Computed values

Formula; Space group; Case; Method; Remark; Theoretical minimum direct band gap [eV]
RaSr2F6; I4/mmm; (100) surface, 8.4 Å film; HSE12; -; 7.623
ordered GaP0.5As0.5; -; (010) film, approximately 14 Å in thickness, {11-20}-oriented with respect to the parent hexagonal axes; HISS; -; 1.608
CsNbTe4Tl2; I-42m; (100) slab, 20.5 Å thick film; HISS; -; 2.035
Rb2LiRhBr6; P-3m1; (11-20) surface, 14.5 Å film; PBEsol; -; 1.222
S3SnSr2; C2/c; (001) slab, 15.9 Å thick film; SG4; -; 1.859
BiSb3Te6; -; (010) film, thickness t ≈ 8 Å (ordered-cell indices), S substitution at the outermost Te sites; HSE06; -; 1.088
ordered Ga0.5Al0.5BP2; Cm; (010) slab, 5.2 Å thick film; HSE06; -; 0.416
LaYP2; R-3m; (10-10) surface, 10.6 Å film; HSE06; -; 0.500
F6PbZr; -; (110) film, about 9 Å thick, with bromine in place of the outermost fluorine; HSE06; -; 4.800
Ba3C3IrN3; P6_3/m; (0001) slab, 11.4 Å thick film; HSE06; -; 0.762
O2Zr; -; (001) film, about 8 Å thick, with selenium in place of the outermost oxygen; LDA; -; 0.842
Ga2TeS; P63mc; sheet, 4 layers; r2SCAN+D3(BJ); doubtful: the gap is so narrow that the bands may be crossed or inverted; 0.038